Calculated properties

| Compound | Symmetry | Method | Remark | Result |
|---|---|---|---|---|
| Ag2HgSiSe2S2 | Fmm2 | DFT-r2SCAN | - | silver 4d occupation number per atom 9.8; band center ε_4d − E_VBM of occupied Ag states -3.32 eV; mercury 5d occupation number per atom 10; band center ε_5d − E_VBM of occupied Hg states -6.92 eV; silicon 3p occupation number per atom 2.2; selenium 4p occupation number per atom 4.7 |
| MnCu5Ga2 | P4/mmm | DFT-r2SCAN | - | G-modulus 40.6 GPa; Young's modulus 111 GPa; Poisson coefficient 0.36; ρ 8.45 g/cm³; modulus of hydrostatic compression 136 GPa; A^U 15 |
| monoclinic NaFeTiS3 (sodium iron titanium sulfide) | P21/m, No. 11 | DFT-r2SCAN | - | me* along b 0.48 m_0; electron m* (∥ a) 2.1 m_0 |
| tetragonal Ni5SbSe2 | I4/mmm, No. 139 | r2SCAN+rVV10 | - | unscreened Drude plasma energy 3.56 eV; minimum principal-axis bare plasma energy ħω_p,min 1.40 eV; lowest plasmon excitation energy 18.50 eV; plasmonic quality factor −ε1/ε2 at 633 nm 0.35; fraction of incident sunlight absorbed by an opaque specimen 42 %; daylight transmission at 10 nm thickness 31 % |
| orthorhombic EuCo8P5 (europium cobalt phosphide) | Pmmn, No. 59 | DFT-r2SCAN | - | formation energy -0.61 eV per atom |
| orthorhombic Sr3Ni2Cu4P6 (strontium nickel copper phosphide) | Immm, No. 71 | DFT-r2SCAN | - | interband part of Im ε(ω) at a photon energy of 3 eV 6.7; interband part of Im ε(ω) at a photon energy of 5 eV 7.8 |
| TlSbO2 | C2/c | r2SCAN+rVV10 | - | electron effective mass m* 0.37 m_0 |
| orthorhombic CaUP2O8 | Pnma, No. 62 | r2SCAN+U | - | P–O nearest-neighbor distance 1.54 angstrom; U–O nearest-neighbor distance 2.31 angstrom; Ca–O nearest-neighbor distance 2.34 angstrom |
| K2HgPu3O12 | P-1 | r2SCAN+U | - | main component Vzz of the EFG tensor at K -2.40 ×10²¹ V/m²; (Vxx − Vyy)/Vzz at the K site 0.84; absolute value of the nuclear quadrupole coupling constant of potassium 3.50 MHz; highest-frequency K NQR line 1.95 MHz |
| Cs2Tl2TeSe2 | C2/m | r2SCAN+rVV10 | - | density of states effective mass for electrons 1.1 m_0; effective conduction band density of states (300 K) 3e+19 cm⁻³; splitting between the lowest and second-lowest conduction bands 1.63 eV; effective mass (holes) 0.97 m_0; hole DOS effective mass 3.1 m_0; effective density of states in the valence band at 300 K 1.4e+20 cm⁻³ |
| Rb2Pd4U6S17 | P4/mnc | r2SCAN shifted to the HSE06 gap | - | long-wavelength refractive index 2.76; ε∞ 7.64; refractive index n (λ = 589 nm) 3.55; birefringence Δn at long wavelengths 0.089; Δn(589 nm) 0.389; direct absorption onset at α = 1 μm⁻¹ 1.80 eV |
| tetragonal Ce-Au-Al compound CeAu2Al2 | P4/nmm, No. 129 | DFT-r2SCAN | - | calculated SOC-corrected band gap 0.00 eV |
| orthorhombic BaAgCmTe3 | Cmcm, No. 63 | DFT-HSE06 | - | calculated energy band gap 1.43 eV |
| orthorhombic BiZn2O6P | Pnma, No. 62 | DFT-r2SCAN | - | hole effective mass along b 0.61 m_0; hole effective mass along [001] 3.4 m_0; hole effective mass along a 5.6 m_0 |
| monoclinic Ca2YTaO6 (calcium yttrium tantalum oxide) | P21/c, No. 14 | DFT-r2SCAN | - | bulk modulus K 153 GPa |
| Sn5F12 | P21/c | DFT-r2SCAN | - | formation energy -2.51 eV per atom |
| orthorhombic Mn-Fe-Al compound MnFeAl | Pnma, No. 62 | DFT-r2SCAN | - | Bader volume averaged over Mn sites 13.2 Å³; Bader volume averaged over Fe sites 17.1 Å³; Bader volume averaged over Al sites 8.7 Å³ |
| Ce2BiI2 | R-3m | r2SCAN+rVV10 | - | Ce–Bi nearest-neighbor distance 3.21 angstrom; Ce–I nearest-neighbor distance 3.28 angstrom |
| MnNiSi | Pnma | DFT-r2SCAN | - | Bader volume averaged over Mn sites 10.8 Å³; Bader volume averaged over Ni sites 12.3 Å³; Bader volume averaged over Si sites 12.8 Å³ |
| orthorhombic BaSrFeO4 (barium strontium iron oxide) | Cmcm, No. 63 | r2SCAN+U | - | magnetization M 0.57 μB per atom |
| tetragonal LiGdS2 (lithium gadolinium sulfide) | I41/amd, No. 141 | DFT-r2SCAN | - | separation of the two highest valence bands in the VBM spin channel 0.00 eV |
| rhombohedral Ba2Pt6GaB (barium platinum gallium boride) | R-3m, No. 166 | DFT-r2SCAN | - | barium 5p occupation number per atom 6.0; normalized first moment of the occupied Ba 5p projected density of states about EF -12.95 eV; platinum 5d occupation number per atom 9.1; normalized first moment of the occupied Pt 5d projected density of states about EF -2.98 eV; gallium 4s occupation number per atom 1.3; normalized first moment of the occupied Ga 4s projected density of states about EF -6.99 eV |
| orthorhombic Sc-Ni-Ga compound ScNi4Ga2 | Fmmm, No. 69 | DFT-r2SCAN | - | main component Vzz of the EFG tensor at Sc 2.53 ×10²¹ V/m²; (Vxx − Vyy)/Vzz at the Sc site 0.56; absolute value of the nuclear quadrupole coupling constant of scandium 13.5 MHz; highest-frequency Sc NQR line 2.79 MHz; main component Vzz of the EFG tensor at Ga -6.58 ×10²¹ V/m²; (Vxx − Vyy)/Vzz at the Ga site 0.64 |
| Pr3AsS5Cl2 | Cc | DFT-r2SCAN | - | elastic stiffness constant C44 30.7 GPa; elastic stiffness constant C55 26.5 GPa; elastic stiffness constant C66 16.7 GPa; elastic stiffness constant C15 0.6 GPa; elastic stiffness constant C25 -4.0 GPa; elastic stiffness constant C35 4.1 GPa |
| Y12Fe6In | Im-3 | DFT-r2SCAN | - | bulk modulus K 54 GPa |
| tetragonal Pt7InP2 (platinum indium phosphide) | I4/mmm, No. 139 | DFT-r2SCAN | - | main component Vzz of the EFG tensor at In 2.43 ×10²¹ V/m²; (Vxx − Vyy)/Vzz at the In site 0.00; absolute value of the nuclear quadrupole coupling constant of indium 45.4 MHz; highest-frequency In NQR line 7.57 MHz; main component Vzz of the EFG tensor at P 0.37 ×10²¹ V/m²; (Vxx − Vyy)/Vzz at the P site 0.00 |
| monoclinic Mn4SnO8 (manganese tin oxide) | C2/m, No. 12 | r2SCAN+U shifted to the HSE06 gap | - | direct absorption onset at α = 1 μm⁻¹ 3.05 eV; calculated absorption onset relative to the band gap 0.01 eV; direct absorption onset at α = 10 μm⁻¹ 3.51 eV; coefficient of direct absorption for 589 nm light 0.00 per μm; ideal PCE at 0.5 μm absorber thickness (direct transitions only) 3.9 % |
| Cs2TlFeF6 | Fm-3m | r2SCAN+U | - | AFM–PM transition temperature TN 7.7 K; magnetic transition temperature from mean-field theory (MFT) 11 K; Curie–Weiss temperature -17 K; magnon band width 1.4 meV |
| hexagonal Y-Ag-Ga compound YAgGa | P-62m, No. 189 | DFT-r2SCAN | - | main component Vzz of the EFG tensor at Y -3.92 ×10²¹ V/m²; (Vxx − Vyy)/Vzz at the Y site 0.75; main component Vzz of the EFG tensor at Ag 2.17 ×10²¹ V/m²; (Vxx − Vyy)/Vzz at the Ag site 0.56 |
| defect stannite In2ZnSe4 | I-42m, No. 121 | r2SCAN+rVV10 | - | Bader partial charge averaged over Zn sites 0.80 e; Bader partial charge averaged over In sites 1.13 e; Bader partial charge averaged over Se sites -0.76 e |
| orthorhombic Zr4ZnO2 (zirconium zinc oxide) | Cmcm, No. 63 | DFT-r2SCAN | metallic, and in good metals electrons carry most of the heat | K/G 2.04; speed of sound (longitudinal) 6.14 km/s; transverse speed of sound 3.34 km/s; vm 3.73 km/s; TD 446 K; glass limit of κ_lat 1.2 W/(m·K) |
| triclinic PbPdI4O12 | P1, No. 1 | DFT-r2SCAN | - | bulk modulus K 26 GPa |